Calculated properties

r2SCAN meta-GGA run on molybdenum-doped cubic SrTiO3 (space group Pm-3m), 6.25% Ti-site substitution, 1.0×10²¹ cm⁻³, periodic array of neutral dopants, at the undoped r2SCAN lattice, site symmetry m-3m, no spin-orbit coupling (remark: not checked against measurements; another form is close in energy, and other methods may prefer it; its carriers are neither clearly free nor bound) finished: calculated band center of the majority-spin Mo d states within the gap relative to E_VBM = 2.11 eV, calculated majority-spin in-gap Mo d level, bottom relative to E_VBM = 1.84 eV, calculated upper edge of the majority-spin Mo d in-gap level relative to the VBM = 2.32 eV, occupation of the majority-spin Mo d level in the band gap = 63 %, PDOS weight on Mo of the majority-spin Mo-d in-gap state = 53 %